First-principles data

| crystal | space group | theory | remark | result |
|---|---|---|---|---|
| magnesium-doped Cu2O with a dopant concentration of 10^19.6 cm⁻³, annealed at 550 °C after growth at 1100 °C, an anion share of 1 and a hydrogen partial pressure of 10^−0.5 bar | - | VASP (PBEsol with hybrid band edges) | hydrogen from H2 or its compound with the anion, whichever gives it the lower chemical potential | acceptor depth 0.145 eV |
| BaSr2PdO5 | Immm | DFT (r2SCAN) | - | calculated electronic band gap 0.00 eV |